First-principles data

Task: estimate the rVV10 result for VNbO5 (P4/nmm).
Answer: volume 13.5 Å3/atom